Formula & System & Functional & Remark & Initial-state contribution to the Zn 1s binding energy shift from the average over Zn atoms in the defect-free film [eV] & Zn 1s BE shift (initial state only, same atom, defective minus pristine) [eV] \\
\hline
amorphous InGaZnO4 (cooled at 3 K/ps) & Zn atom (neighbours O at 1.90, 1.98 and 2.04 Å; H at 1.74 Å; nearest metal Ga at 2.85 Å; 1.74 Å from the defect) at an O vacancy holding one H (charge +1; as H on metal; the missing O was bonded to 2 In and 1 Zn; nearest metals Zn at 1.8 Å, In at 2.1 Å, In at 2.1 Å, Ga at 3.3 Å and Zn at 3.5 Å) & r²SCAN & not checked against measurements; a learned potential made the glass; without the cell's charged background, about 0.2 eV higher per unit of positive charge; with the core hole its sign may differ & 1.07 & 1.01 \\
amorphous In-Zn mixed oxide with a molar In-to-Zn ratio of 1:3 & Zn atom (bonded to 4 O; 3.20 Å from the defect) at interstitial H (charge +1; as a hydroxyl; nearest metals Zn at 2.5 Å, In at 2.6 Å, Zn at 2.6 Å, Zn at 2.6 Å and Zn at 2.6 Å) & r²SCAN & not checked against measurements; a learned potential made the glass; without the cell's charged background, about 0.2 eV higher per unit of positive charge; with the core hole its sign may differ & 0.08 & 0.04 \\
amorphous In-Ga-Zn oxide (In:Ga:Zn = 1:1:2) & Zn atom (bonded to 4 O; 3.22 Å from the defect) at interstitial H (charge +1; as a hydroxyl; nearest metals Ga at 2.4 Å, Zn at 2.5 Å, Zn at 2.6 Å, Zn at 2.8 Å and Ga at 2.9 Å) & r²SCAN & not checked against measurements; a learned potential made the glass; without the cell's charged background, about 0.2 eV higher per unit of positive charge; with the core hole its sign may differ & 0.33 & 0.09 \\
amorphous Ga-Zn mixed oxide with a molar Ga-to-Zn ratio of 1:5 & Zn atom (bonded to 3 O; to 4 O without the defect; 1.52 Å from the defect) at an O vacancy (charge 0; the missing O was bonded to 4 Zn; nearest metals Zn at 1.5 Å, Zn at 1.6 Å, Zn at 2.3 Å, Zn at 2.4 Å and Zn at 3.6 Å) & r²SCAN & not checked against measurements; a learned potential made the glass; with the core hole its sign may differ & 0.71 & 0.69 \\
amorphous oxide with a metal composition of In:Ga:Zn = 2:1:1 & Zn atom (bonded to 5 O and 1 H; to 5 O without the defect; 1.81 Å from the defect) at interstitial H (charge -1; as H on metal; nearest metals Zn at 1.7 Å, Zn at 1.8 Å, In at 2.1 Å, In at 3.1 Å and In at 3.3 Å) & r²SCAN & not checked against measurements; a learned potential made the glass; usually not the lowest form at this charge; without the cell's charged background, about 0.2 eV higher per unit of positive charge; with the core hole its sign may differ & -0.06 & -0.21 \\
amorphous oxide with a metal composition of In:Ga:Zn = 1:1:4 & Zn atom (bonded to 4 O; 2.51 Å from the defect) at interstitial H (charge +1; as a hydroxyl; nearest metals Zn at 2.5 Å, In at 2.6 Å, Ga at 2.7 Å, In at 2.8 Å and Zn at 2.9 Å) & r²SCAN & not checked against measurements; a learned potential made the glass; without the cell's charged background, about 0.2 eV higher per unit of positive charge; with the core hole its sign may differ & 0.01 & -0.16 \\
amorphous oxide with a metal composition of In:Ga:Zn = 5:1:3 & Zn atom (bonded to 4 O; to 5 O without the defect; 2.96 Å from the defect) at interstitial H (charge -1; as a hydroxyl; nearest metals Zn at 2.6 Å, In at 2.6 Å, Zn at 3.0 Å, In at 3.0 Å and In at 3.2 Å) & r²SCAN & not checked against measurements; a learned potential made the glass; it may ionize in a larger cell; metals trap two of the electrons, and in HSE06 such forms are almost never as stable as charge +1; includes a lasting rearrangement of the glass; without the cell's charged background, about 0.2 eV higher per unit of positive charge; with the core hole its sign may differ & 0.14 & 0.35 \\
amorphous oxide with a metal composition of In:Ga:Zn = 1:3:2 & Zn atom (neighbours O at 1.91, 1.94, 1.96 and 2.32 Å; nearest metal Ga at 2.82 Å; 2.35 Å from the defect) at interstitial H (charge +1; as a hydroxyl; nearest metals Zn at 2.4 Å, Zn at 2.5 Å, Ga at 2.6 Å, Zn at 2.7 Å and In at 2.7 Å) & r²SCAN & not checked against measurements; a learned potential made the glass; without the cell's charged background, about 0.2 eV higher per unit of positive charge; with the core hole its sign may differ & 0.72 & 0.57 \\
amorphous oxide with a metal composition of In:Ga:Zn = 4:2:3 & Zn atom (bonded to 4 O; 2.64 Å from the defect) at an O vacancy holding one H (charge +1; as H on metal; the missing O was bonded to 3 In; nearest metals In at 2.0 Å, In at 2.5 Å, Zn at 2.8 Å, In at 2.9 Å and In at 3.3 Å) & r²SCAN & not checked against measurements; a learned potential made the glass; without the cell's charged background, about 0.2 eV higher per unit of positive charge; with the core hole its sign may differ & 0.40 & 0.14 \\
amorphous oxide with a metal composition of In:Ga:Zn = 5:1:6 & Zn atom (bonded to 4 O; to 5 O without the defect; 3.66 Å from the defect) at an O vacancy holding one H (charge -1; as H on metal; the missing O was bonded to 1 In, 1 Ga and 2 Zn; nearest metals Zn at 1.9 Å, Ga at 1.9 Å, In at 2.2 Å, Zn at 2.3 Å and Zn at 3.4 Å) & r²SCAN & not checked against measurements; a learned potential made the glass; it may ionize in a larger cell; metals trap two of the electrons, and in HSE06 such forms are almost never as stable as charge +1; without the cell's charged background, about 0.2 eV higher per unit of positive charge; with the core hole its sign may differ & 0.22 & 0.26 \\
amorphous oxide with a metal composition of In:Ga:Zn = 1:3:6 & Zn atom (neighbours O at 1.83, 1.85 and 1.91 Å; nearest metal Zn at 3.07 Å; 2.56 Å from the defect) at an O vacancy (charge +2; the missing O was bonded to 1 Ga and 3 Zn; nearest metals Zn at 2.2 Å, Ga at 2.5 Å, Zn at 2.6 Å, Zn at 2.7 Å and Zn at 3.4 Å) & r²SCAN & not checked against measurements; a learned potential made the glass; without the cell's charged background, about 0.2 eV higher per unit of positive charge; with the core hole its sign may differ & 0.82 & 1.04 \\
amorphous oxide with a metal composition of In:Ga:Zn = 2:1:3 & Zn atom (bonded to 4 O; to 5 O without the defect; 3.03 Å from the defect) at an O vacancy holding two H (charge 0; as two H on metals; the missing O was bonded to 1 In and 2 Zn; nearest metals Zn at 2.2 Å, In at 2.2 Å, Zn at 2.4 Å, In at 2.9 Å and Zn at 3.2 Å) & r²SCAN & not checked against measurements; a learned potential made the glass; with the core hole its sign may differ & -0.62 & 0.15 \\